Si2ON2 [Cmc21], Mo on Si's site by HSE06 => ZPL energy for electron capture by the +1 charge state 4.27 eV, reorganisation energy λ for electron capture by a centre of charge +1 0.92 eV, average phonon energy ⟨ħω⟩ for electron trapping at a defect of charge +1 110 meV, lower bound on the electron–phonon coupling strength (Huang–Rhys S) for electron capture at defect charge +1 8.4, classical electron capture barrier ΔE$_{b}$ (initial charge +1) 3.05 eV, PL peak position for radiative electron capture by the +1 charge state 3.35 eV
alpha-AlF3 [R-3c], O on F's site by HSE06 (remark: not checked against measurements) => ZPL energy for electron capture by the 0 charge state 5.34 eV, reorganisation energy λ for electron capture by a centre of charge 0 2.05 eV, average phonon energy ⟨ħω⟩ for electron trapping at a defect of charge 0 71 meV, lower bound on the electron–phonon coupling strength (Huang–Rhys S) for electron capture at defect charge 0 28.7, classical electron capture barrier ΔE$_{b}$ (initial charge 0) 1.32 eV, PL peak position for radiative electron capture by the 0 charge state 3.29 eV
HfZrO$_{4}$ [Cmmm, orthorhombic], Y replacing Hf by HSE06 (remark: a lower state may be missing; a charge may not be stable; not checked against measurements) => ZPL energy for electron capture by the 0 charge state 4.98 eV, reorganisation energy λ for electron capture by a centre of charge 0 1.42 eV, average phonon energy ⟨ħω⟩ for electron trapping at a defect of charge 0 49 meV, lower bound on the electron–phonon coupling strength (Huang–Rhys S) for electron capture at defect charge 0 28.7, classical electron capture barrier ΔE$_{b}$ (initial charge 0) 2.23 eV, PL peak position for radiative electron capture by the 0 charge state 3.56 eV
rhombohedral MoS$_{2}$, Ti replacing Mo by DD-RSH-CAM (remark: this method missed its lab check on levels) => ZPL energy for electron capture by the -1 charge state 0.76 eV, reorganisation energy λ for electron capture by a centre of charge -1 0.02 eV, PL peak position for radiative electron capture by the -1 charge state 0.74 eV, PL FWHM (300 K, electron capture, initial charge -1) 0.08 eV
anatase (TiO$_{2}$), Bi replacing Ti by r²SCAN with HSE06 band edges (remark: this method missed its lab check on levels) => zero-phonon energy for hole capture at a centre of charge -1 2.28 eV, Franck–Condon relaxation energy on hole trapping by the -1 charge state 0.73 eV, average phonon energy for hole capture in charge state -1 76 meV, lower bound on the Huang–Rhys factor S for hole capture in charge state -1 9.5, classical hole capture barrier from the configuration coordinate diagram (initial charge -1) 0.84 eV, emission FWHM at room temperature for hole capture in charge state -1 0.58 eV
4H-SiC [P63mc], Mn on Si's site, on the 2a site with 4 C neighbours at a mean 1.88 Å by r²SCAN with HSE06 band edges (remark: this method missed its lab check on levels) => ZPL energy for electron capture by the +1 charge state 1.68 eV, reorganisation energy λ for electron capture by a centre of charge +1 0.40 eV, average phonon energy ⟨ħω⟩ for electron trapping at a defect of charge +1 86 meV, lower bound on the electron–phonon coupling strength (Huang–Rhys S) for electron capture at defect charge +1 4.6, classical electron capture barrier ΔE$_{b}$ (initial charge +1) 1.02 eV, PL FWHM (300 K, electron capture, initial charge +1) 0.45 eV
2H-MoSe$_{2}$ [P6$_{3}$/mmc, hexagonal], Ru replacing Mo by HSE06 => ZPL energy for electron capture by the +1 charge state 0.96 eV, reorganisation energy λ for electron capture by a centre of charge +1 0.19 eV, average phonon energy ⟨ħω⟩ for electron trapping at a defect of charge +1 20 meV, lower bound on the electron–phonon coupling strength (Huang–Rhys S) for electron capture at defect charge +1 9.7, classical electron capture barrier ΔE$_{b}$ (initial charge +1) 0.76 eV, PL peak position for radiative electron capture by the +1 charge state 0.77 eV
rock-salt MgO, Ti replacing Mg by HSE06 (remark: this method missed its lab check on levels) => ZPL energy for electron capture by the +2 charge state 3.48 eV, reorganisation energy λ for electron capture by a centre of charge +2 1.32 eV, average phonon energy ⟨ħω⟩ for electron trapping at a defect of charge +2 82 meV, lower bound on the electron–phonon coupling strength (Huang–Rhys S) for electron capture at defect charge +2 16.1, classical electron capture barrier ΔE$_{b}$ (initial charge +2) 0.88 eV, PL peak position for radiative electron capture by the +2 charge state 2.16 eV
tetragonal GeO$_{2}$, Na replacing Ge by r²SCAN with HSE06 band edges + a polaron self-interaction correction (remark: an unsure finite-size correction) => ZPL energy for electron capture by the -2 charge state 1.79 eV, reorganisation energy λ for electron capture by a centre of charge -2 1.15 eV, average phonon energy ⟨ħω⟩ for electron trapping at a defect of charge -2 63 meV, lower bound on the electron–phonon coupling strength (Huang–Rhys S) for electron capture at defect charge -2 18.3, classical electron capture barrier ΔE$_{b}$ (initial charge -2) 0.09 eV
BN [F$\bar{4}$3m, cubic], interstitial C by r²SCAN with HSE06 band edges (remark: a lower state may be missing) => ZPL energy for electron capture by the +1 charge state 3.15 eV, reorganisation energy λ for electron capture by a centre of charge +1 0.59 eV, average phonon energy ⟨ħω⟩ for electron trapping at a defect of charge +1 140 meV, lower bound on the electron–phonon coupling strength (Huang–Rhys S) for electron capture at defect charge +1 4.2, classical electron capture barrier ΔE$_{b}$ (initial charge +1) 2.77 eV, PL FWHM (300 K, electron capture, initial charge +1) 0.68 eV
ZrO2 [P42/nmc], Hf on Zr's site by r²SCAN with HSE06 band edges (remark: the carriers may be the host's own; a charge may not be stable) => ZPL energy for electron capture by the +2 charge state 3.99 eV, reorganisation energy λ for electron capture by a centre of charge +2 3.36 eV, average phonon energy ⟨ħω⟩ for electron trapping at a defect of charge +2 65 meV, lower bound on the electron–phonon coupling strength (Huang–Rhys S) for electron capture at defect charge +2 51.7, classical electron capture barrier ΔE$_{b}$ (initial charge +2) 0.03 eV
In$_{3}$AlAs$_{4}$ [P$\bar{4}$3m, cubic], Fe replacing Al, ordered alloy by r²SCAN+rVV10 with HSE06 band edges (remark: this method missed its lab check on levels) => zero-phonon energy for hole capture at a centre of charge -1 0.84 eV, Franck–Condon relaxation energy on hole trapping by the -1 charge state 0.07 eV, emission FWHM at room temperature for hole capture in charge state -1 0.14 eV
tungstenite (WS$_{2}$) [P6$_{3}$/mmc, hexagonal], interstitial Ru by HSE06 (remark: a lower state may be missing; this method missed its lab check on levels) => zero-phonon energy for hole capture at a centre of charge -1 0.96 eV, Franck–Condon relaxation energy on hole trapping by the -1 charge state 0.11 eV, average phonon energy for hole capture in charge state -1 43 meV, lower bound on the Huang–Rhys factor S for hole capture in charge state -1 2.6, classical hole capture barrier from the configuration coordinate diagram (initial charge -1) 1.63 eV, luminescence band maximum for radiative capture of a hole by the defect with charge -1 0.85 eV
cubic Y2O3 [Ia-3], Cl on O's site by HSE06 (remark: a lower state may be missing; this method missed its lab check on levels) => zero-phonon energy for hole capture at a centre of charge 0 4.87 eV, Franck–Condon relaxation energy on hole trapping by the 0 charge state 1.21 eV, average phonon energy for hole capture in charge state 0 52 meV, lower bound on the Huang–Rhys factor S for hole capture in charge state 0 23.4, classical hole capture barrier from the configuration coordinate diagram (initial charge 0) 2.78 eV, luminescence band maximum for radiative capture of a hole by the defect with charge 0 3.66 eV
YAl$_{3}$N$_{4}$ [Cm, monoclinic], Co replacing Al, ordered alloy, Wyckoff position 2a, coordinated by 4 N at an average distance of 1.96 Å by DD-RSH-CAM (remark: this method missed its lab check on levels) => ZPL energy for electron capture by the 0 charge state 2.80 eV, reorganisation energy λ for electron capture by a centre of charge 0 0.83 eV, average phonon energy ⟨ħω⟩ for electron trapping at a defect of charge 0 76 meV, lower bound on the electron–phonon coupling strength (Huang–Rhys S) for electron capture at defect charge 0 10.9, classical electron capture barrier ΔE$_{b}$ (initial charge 0) 1.17 eV, PL peak position for radiative electron capture by the 0 charge state 1.97 eV
tetragonal rutile SnO$_{2}$, Al replacing Sn by HSE06 (remark: a charge may not be stable; not checked against measurements) => ZPL energy for electron capture by the 0 charge state 2.11 eV, reorganisation energy λ for electron capture by a centre of charge 0 1.19 eV, average phonon energy ⟨ħω⟩ for electron trapping at a defect of charge 0 56 meV, lower bound on the electron–phonon coupling strength (Huang–Rhys S) for electron capture at defect charge 0 21.2, classical electron capture barrier ΔE$_{b}$ (initial charge 0) 0.17 eV, PL peak position for radiative electron capture by the 0 charge state 0.91 eV
YAG (Y$_{3}$Al$_{5}$O$_{12}$), W replacing Y by DD-RSH-CAM => ZPL energy for electron capture by the +2 charge state 4.22 eV, reorganisation energy λ for electron capture by a centre of charge +2 1.41 eV, average phonon energy ⟨ħω⟩ for electron trapping at a defect of charge +2 74 meV, lower bound on the electron–phonon coupling strength (Huang–Rhys S) for electron capture at defect charge +2 19.2, classical electron capture barrier ΔE$_{b}$ (initial charge +2) 1.39 eV, PL peak position for radiative electron capture by the +2 charge state 2.81 eV
alpha-As$_{2}$Se$_{3}$, In replacing As, Wyckoff position 4e, coordinated by 3 Se at 2.42 Å on average by r²SCAN+rVV10 with HSE06 band edges (remark: a lower state may be missing; a charge may not be stable) => zero-phonon energy for hole capture at a centre of charge -1 1.73 eV, Franck–Condon relaxation energy on hole trapping by the -1 charge state 0.47 eV, average phonon energy for hole capture in charge state -1 13 meV, lower bound on the Huang–Rhys factor S for hole capture in charge state -1 36.2, classical hole capture barrier from the configuration coordinate diagram (initial charge -1) 0.86 eV, emission FWHM at room temperature for hole capture in charge state -1 0.37 eV
zinc-blende GeSi [F$\bar{4}$3m, cubic], Nb replacing Ge by HSE06 (remark: a charge may not be stable) => ZPL energy for electron capture by the 0 charge state 0.73 eV
zinc-blende CdS [F-43m], interstitial Cl by r²SCAN with HSE06 band edges (remark: a lower state may be missing) => zero-phonon energy for hole capture at a centre of charge -1 1.14 eV, Franck–Condon relaxation energy on hole trapping by the -1 charge state 0.60 eV, emission FWHM at room temperature for hole capture in charge state -1 0.42 eV
ScAl$_{7}$N$_{8}$ [Cm, monoclinic], interstitial Mg, ordered alloy by HSE06 (remark: a lower state may be missing; the carriers may be the host's own; this method missed its lab check on levels) => zero-phonon energy for hole capture at a centre of charge +1 4.64 eV, Franck–Condon relaxation energy on hole trapping by the +1 charge state 1.15 eV, average phonon energy for hole capture in charge state +1 72 meV, lower bound on the Huang–Rhys factor S for hole capture in charge state +1 15.8, classical hole capture barrier from the configuration coordinate diagram (initial charge +1) 2.66 eV, luminescence band maximum for radiative capture of a hole by the defect with charge +1 3.49 eV
cubic BAs [F$\bar{4}$3m, cubic], La replacing B by DD-RSH-CAM (remark: not converged with the cell's size) => ZPL energy for electron capture by the +1 charge state 1.45 eV, reorganisation energy λ for electron capture by a centre of charge +1 0.16 eV, average phonon energy ⟨ħω⟩ for electron trapping at a defect of charge +1 37 meV, lower bound on the electron–phonon coupling strength (Huang–Rhys S) for electron capture at defect charge +1 4.4, classical electron capture barrier ΔE$_{b}$ (initial charge +1) 2.53 eV, PL peak position for radiative electron capture by the +1 charge state 1.28 eV
beta-Ga2O3 [C2/m], Mo on Ga's site, on the 4i site with 4 O neighbours at a mean 1.85 Å by r²SCAN with HSE06 band edges (remark: an unsure finite-size correction) => ZPL energy for electron capture by the +3 charge state 2.43 eV, reorganisation energy λ for electron capture by a centre of charge +3 1.02 eV, average phonon energy ⟨ħω⟩ for electron trapping at a defect of charge +3 83 meV, classical electron capture barrier ΔE$_{b}$ (initial charge +3) 0.48 eV, PL FWHM (300 K, electron capture, initial charge +3) 0.71 eV
CuAu-ordered GaAlAs2 [P-4m2], interstitial Mo, an ordered alloy by r²SCAN with HSE06 band edges (remark: a lower state may be missing) => ZPL energy for electron capture by the +1 charge state 0.99 eV, reorganisation energy λ for electron capture by a centre of charge +1 0.14 eV, average phonon energy ⟨ħω⟩ for electron trapping at a defect of charge +1 31 meV, lower bound on the electron–phonon coupling strength (Huang–Rhys S) for electron capture at defect charge +1 4.5, classical electron capture barrier ΔE$_{b}$ (initial charge +1) 1.31 eV, PL FWHM (300 K, electron capture, initial charge +1) 0.21 eV